DFT results

a free-standing (001) film of 6 cation layers cut from polar orthorhombic (Pca21) ZrO2 (polar axis c, 1×2 cell, with 2 × (OH⁻ added on the positive face and H⁺ added on the negative face), doped with 1 Zn for Zr and 1 O vacancy per 53 Å² cell, dopants in the middle layers) was studied in LDA on r2SCAN+rVV10 geometries (remark: not checked against measurements; the doped film is only metastable; includes a rearrangement of a face), where its ΔE_sol for host + wurtzite ZnO → doped host + monoclinic ZrO2 equals 0.927 eV per Zn.